Simulation summary

W(110) (clean surface), reaction Ru(acac)2(CO)2 → C12H13O6Ru* + H* (by C-H scission; Ru(acac)2(CO)2 = bis(acetylacetonato)dicarbonylruthenium), surface cell area 1.48 nm² by r2SCAN+rVV10 → d_TS(C–H) of the bond cleaved in the reaction 1.43 angstrom, lower limit of the transition-state imaginary frequency 1041 cm-1
TiN(100) (clean surface), reaction SiMe2(nBu)(NMe2) → C8H20NSi* + H* (by C-H scission, on the surface's metal atoms; SiMe2(nBu)(NMe2) = butyl(dimethylamino)dimethylsilane), surface cell area 1.16 nm² by r2SCAN+rVV10 (remark: crowded by its periodic images) → d_TS(C–H) of the bond cleaved in the reaction 1.67 angstrom, lower limit of the transition-state imaginary frequency 1014 cm-1, ZPE correction to the transition-state energy, relative to the separated reactants -0.13 eV
Cu(111) (clean surface), reaction Hhfac → C5HF6O2* + H* (by C-H scission; Hhfac = hexafluoroacetylacetone (enol)), surface cell area 0.88 nm² by r2SCAN+rVV10 → d_TS(C–H) of the bond cleaved in the reaction 1.69 angstrom, lower limit of the transition-state imaginary frequency 886 cm-1
Ru(0001) (clean surface), reaction BuCCH → C6H9* + H* (by C-H scission; BuCCH = 1-hexyne), surface cell area 1.01 nm² by r2SCAN+rVV10 → d_TS(C–H) of the bond cleaved in the reaction 1.57 angstrom, lower limit of the transition-state imaginary frequency 913 cm-1, ZPE correction to the transition-state energy, relative to the separated reactants -0.17 eV
bare Pt(111), reaction Mo(MeCp)(CO)2(NO) → C8H6MoNO3* + H* (by C-H scission; Mo(MeCp)(CO)2(NO) = dicarbonyl(methylcyclopentadienyl)(nitrosyl)molybdenum), 1.07 nm² cell by r2SCAN+rVV10 (remark: its electronic state is in doubt) → d_TS(C–H) of the bond cleaved in the reaction 1.51 angstrom, lower limit of the transition-state imaginary frequency 828 cm-1
Mo(110) (clean surface), reaction SiMe3(NMe2) → C5H14NSi* + H* (by C-H scission; SiMe3(NMe2) = (dimethylamino)trimethylsilane), surface cell area 1.12 nm² by r2SCAN+rVV10 → d_TS(C–H) of the bond cleaved in the reaction 1.43 angstrom, lower limit of the transition-state imaginary frequency 1031 cm-1, ZPE correction to the transition-state energy, relative to the separated reactants -0.15 eV